DFT results

Formula & Space group & Case & Theory & d$_{NN}$(Pt–S) at q = 0 [Å] \\
\hline
galena (PbS) & Fm-3m & interstitial Pt & HSE06 & 2.29 \\